First-principles data

r2SCAN+rVV10 predicts that a polar o-phase (Pca21) HfO₂ (100) film with 6 layers of metal ions and vacuum on both sides (P ∥ c, 4 H₂O(ads) per face, 25 Å² cell) (remark: this method missed its lab check) has a surface energy σ (mean of both faces, relative to the crystal and free H2O at 0 K) of -1.1 J/m2 and an adsorption energy per H₂O relative to the bare film (negative if favorable) of -1.219 eV.
r2SCAN+rVV10 gives a free-standing (111) film of 5 cation layers cut from monoclinic (P21/c) Hf0.5Zr0.5O2 (Hf and Zr in alternate planes, with 5 H2O taken up on each face per 49 Å² cell) (remark: this method missed its lab check) a surface energy σ (mean of both faces, relative to the crystal and free H2O at 0 K) of -0.4 J/m2 and an adsorption energy per H₂O relative to the bare film (negative if favorable) of -1.274 eV.